Cd2GeSiAs4 (I-4), at 3 GPa by SG4 → cell volume per atom 23.3 Å^3/atom
CsBaAs (P4/nmm, #129) by DFT-PBEsol → cell volume per atom 43.4 Å^3/atom
Ga3AlN2P2 (Cmm2) by DFT-HSE06 → calculated minimum direct band gap 0.397 eV, Voigt–Reuss–Hill shear modulus 74.24 GPa, VRH-averaged elastic modulus E 186.1 GPa, Poisson's ratio (Voigt–Reuss–Hill average) 0.254, Vickers hardness (empirical model) 11.21 GPa, longitudinal wave speed c<sub>L</sub> in a polycrystal 7.129 km s⁻¹
VFeSb (P6<sub>3</sub>/mmc, #194), +3% [1-100] uniaxial strain, lateral dimensions fixed by DFT-HSE06 (remark: doubtful) → total magnetic moment per atom 1.17 Bohr magnetons per atom